Simulation summary

* ZnAlBO4 (I-4), +0.8% biaxial strain in the (001) plane: HSE06+BSE Eb (lowest direct exciton) 0.584 eV, energy of the first bright exciton 5.742 eV, n(589 nm) with excitonic effects 1.780
* FrRb2TaO4 (I-42m), -2% biaxial strain in the (001) plane: HSE06+BSE Eb (lowest direct exciton) 0.739 eV, n(589 nm) with excitonic effects 1.786
* Mg2V2O7 (C2/m): G0W0+BSE (remark: doubtful: the cells may differ in a second way, such as a distortion that only some of them made, so their differences needn't come from the stated change) Eb (lowest direct exciton) 1.576 eV, energy of the first bright exciton 3.406 eV
* scandium aluminum oxide (ScAlO3) (Pmn2_1), at the lattice parameters of GaAlO3: HSE06+BSE Eb (lowest direct exciton) 1.223 eV, energy of the first bright exciton 3.848 eV, n(589 nm) with excitonic effects 1.766
* yttrium hafnium niobium oxide (YHfNbO6) (P-31c), at the lattice parameters of LaHfNbO6: HSE06+BSE Eb (lowest direct exciton) 1.157 eV, energy of the first bright exciton 4.086 eV, n(589 nm) with excitonic effects 2.141
* SrN6 (Fddd): HSE06+BSE Eb (lowest direct exciton) 2.158 eV, n(589 nm) with excitonic effects 1.790
* sodium barium lanthanum bromide (NaBaLaBr6) (P3): G0W0+BSE (remark: doubtful) Eb (lowest direct exciton) 0.960 eV, energy of the first bright exciton 5.556 eV, n(589 nm) with excitonic effects 1.927
* calcium vanadium oxide (Ca3VO4) (P2/c): HSE06+BSE Eb (lowest direct exciton) 2.368 eV